{"compound": "MnPRh(001) slab", "space_group": "Pnma, #62", "system": "t_film = 14.0 Å", "method": "HSE06", "calculated energy gap [eV]": 0.00}
{"compound": "Zr5Se3S", "space_group": "Cm", "method": "PBEsol", "calculated energy gap [eV]": 0.00}
{"compound": "InNb₄Se₄Te₄", "space_group": "F4̄3m, #216", "method": "PBEsol", "calculated energy gap [eV]": 0.00}
{"compound": "Rb₂Te₅(001) slab", "space_group": "C2/m, #12", "system": "t_film = 5.1 Å", "method": "HSE12", "calculated energy gap [eV]": 1.55}
{"compound": "CLa₆N₂", "space_group": "P1̄, #2", "method": "HSE06", "calculated energy gap [eV]": 0.00}
{"compound": "AlAsSSi", "space_group": "P3m1, #156", "system": "2D sheet, 3L", "method": "HSE06+D3", "calculated energy gap [eV]": 0.98}
{"compound": "Cl₆K₂Tc", "system": "(111)-cut slab, thickness of about 11 Å, with substitution of the outermost K by Ag", "method": "HSE06", "calculated energy gap [eV]": 0.00}
{"compound": "MoS₄Ti", "space_group": "Cm, #8", "system": "2D sheet, 2L", "method": "HSE06+D3(BJ)", "calculated energy gap [eV]": 0.38}
{"compound": "Hf2ZrNbN4", "space_group": "I-4m2", "system": "(100) surface, 11.2 Å film", "method": "HSE06", "calculated energy gap [eV]": 0.00}
{"compound": "FeIr₂Mg(110) slab", "space_group": "Fm3̄m, #225", "system": "t_film = 4.3 Å", "method": "r2SCAN", "calculated energy gap [eV]": 0.00}
{"compound": "Ag₂CaGe₂", "space_group": "I4/mmm, #139", "method": "TM", "calculated energy gap [eV]": 0.00}
{"compound": "Zr3Co3Zn2Hg", "space_group": "Amm2", "method": "PBEsol+DMFT", "calculated energy gap [eV]": 0.00}
{"compound": "Al3Ga3P5As", "space_group": "P1", "method": "DSH", "calculated energy gap [eV]": 2.36}
{"compound": "FePbRh₄SnZn", "space_group": "I4̄m2, #119", "method": "HSE06", "calculated energy gap [eV]": 0.00}
{"compound": "CmCdO2", "space_group": "P4/mmm", "method": "HSE06", "remark": "doubtful", "calculated energy gap [eV]": 0.00}
{"compound": "V4CrCo", "space_group": "P4/mmm", "system": "(110) surface, 8.2 Å film", "method": "HSE06", "calculated energy gap [eV]": 0.00}